First-principles data

Calculations on Al–vacancy pair on the Y sublattice in Al₃Y (space group P6₃/mmc) with RPBE + transition-state theory with r2SCAN vibrations (remark: the same calculation in r2SCAN missed its lab check on diffusion in compounds) yield a log10 of the defect diffusion coefficient along the c axis in cm²/s at 300 °C of -23.4.
With PBEsol + transition-state theory with r2SCAN vibrations, we obtain for an adsorbed W atom on the Si termination of C11b WSi₂(101) (unreconstructed, termination with the lowest surface energy) (remark: the same calculation in r2SCAN missed its lab check on pure metals' adatoms; this ideal face wouldn't be stable in equilibrium) a log10 of the single-defect diffusivity in the [010] direction in cm² s⁻¹ at 300 °C of -10.6.